Q: What does PBEsol give for the band of the antisymmetric Mo-Cl stretch of Cl bonded to Mo (one mode per cell) at the reacting site after the step O-MoCl4* + H2O → O-MoCl3(OH)* + HCl (earlier: MoCl5 binds at O-H and loses Cl as HCl) on OH-terminated α-cristobalite SiO2(101) with 4.9 single Si-OH groups per nm² (supercell cross-section 1.6 nm²) (remark: the product may have lower forms)?
A: The mean length of the stretching bonds is 2.266 Å.

Task: estimate the RPBE ΔSCF on r2SCAN+rVV10 geometries result for a Hf atom (in C6H18HfN3; bonded to 3 N, and to O and 2 Ru of the surface) of the adsorbed product of the step Hf(NMe2)4 → Hf(NMe2)3* + NMe2* on (2×2)-O/Ru(0001) (0.25 ML, hcp hollow) (at a coverage of 0.99/nm²) (remark: its lab check passed, but had no case like this; its calibration, in a metal, may not carry over; the product may have lower forms; less sure for a transition metal in a compound).
Answer: core-level Hf 4f7/2 binding energy (from the Fermi level, calibrated to one measured line) 15.00 eV

Task: estimate the PBEsol result for the solute Si on the (110) surface of Mo (space group Im-3m) (unreconstructed, with the step along [1-11], on the vicinal (5 4 -1) surface with terraces 11.5 Å wide, one Si per 8.1 Å of step, with Si in place of a top-layer Mo atom at the step's foot).
Answer: height above the unrelaxed step edge -2.14 Å, offset from the unrelaxed step edge towards the lower terrace 1.40 Å and shortest Si-Mo distance 2.65 Å

Task: estimate the r2SCAN + T-matrix and Boltzmann transport result for a substitutional Cu impurity (Cu_Si) in Si ([defect] = 1×10²⁰ cm⁻³, q = -1, ignoring scattering from mobile carriers) (remark: this method missed its lab check on dopants that give free carriers; rough, as its electronic state depends on the k-points; sensitive to a small gap between the defect's levels).
Answer: reduction of the lattice thermal conductivity at 300 K 67 % and added thermal resistivity at 300 K 13 m K/kW